GaAlCO [P63mc, No. 186], on the lattice of InAlCO / MACE-MPA-0 (machine-learned potential) (remark: without LO-TO splitting) / top optical phonon: 553 cm-1